DFT results

P4mm PbTiO3(001) slab between two RuO2-terminated SrRuO3(001) electrodes held at the same potential, 17 cation planes thick, ending in PbO, cubic perovskite SrRuO3 strained to fit the film, abrupt single-domain model, with Ba in place of all the outermost cations at its top interface, polarized away from the top interface, planes counted from the interface that the polarization points away from | r²SCAN+rVV10 (remark: not checked against measurements) | Bader charge averaged over the cations in cation plane 1 1.57 e | Bader charge averaged over the cations in cation plane 2 2.28 e | Bader charge averaged over the cations in cation plane 3 1.44 e | Bader charge averaged over the cations in cation plane 4 2.31 e | Bader charge averaged over the cations in cation plane 5 1.44 e | Bader charge averaged over the cations in cation plane 6 2.31 e
P4mm BaTiO3(001) slab between two RuO2-terminated SrRuO3(001) electrodes held at the same potential, 17 cation layers, BaO-terminated, -2% biaxial strain, cubic perovskite SrRuO3 strained to match the film, abrupt interfaces, single domain, layers numbered from the interface the polarization points away from | r²SCAN+rVV10 (remark: not checked against measurements) | Bader charge averaged over the cations in cation plane 1 1.57 e | Bader charge averaged over the cations in cation plane 2 2.28 e | Bader charge averaged over the cations in cation plane 3 1.56 e | Bader charge averaged over the cations in cation plane 4 2.29 e | Bader charge averaged over the cations in cation plane 5 1.56 e | Bader charge averaged over the cations in cation plane 6 2.29 e